According to HSE06 on r²SCAN geometries, a Ga atom (bonded to 4 O; 1.74 Å from the defect) at an O vacancy with one H 3.4 Å away (charge +1; as H on metal; the missing O was bonded to 2 Ga and 1 Zn; the metals nearest to the vacant site are Ga at 1.7 Å, Ga at 2.0 Å, Zn at 2.1 Å, Ga at 3.3 Å and Zn at 3.4 Å) in a-GaZnO (Ga:Zn = 2:1) (remark: such values missed their lab check; a learned potential made the glass) has a ⁷¹Ga C_Q of -22.1 MHz.
According to LAK on r²SCAN geometries, a Ga atom (bonded to 4 O; 2.57 Å from the defect) at interstitial H (charge -1; as a hydroxyl; nearest metals Ga at 2.3 Å, Ga at 2.6 Å, Ga at 2.7 Å, Zn at 3.0 Å and Ga at 3.2 Å) in amorphous Ga-Zn oxide (Ga:Zn = 5:1) (remark: such values missed their lab check; a learned potential made the glass; metals trap two of the electrons; includes a lasting rearrangement of the glass) has a ⁷¹Ga C_Q of 24.2 MHz.